Calculated properties

formula & space group & case & method & result \\
\hline
ordered In$_{0.5}$Ga$_{0.5}$N & #122 & - & MACE-MPA-0 (machine-learned potential) & V/N 14 Å^3/atom \\
Cr$_{4}$CN$_{3}$ & #65 & - & LDA & net magnetization 0.6 μB/atom \\
MnFePtCo & Pmmm & - & PBEsol & net magnetization 0.0 μB/atom \\
α-gallium oxide & - & -3% isotropic strain within the (0001) plane & LDA & hole effective mass (harmonic mean over directions) 1.181 m_0 \\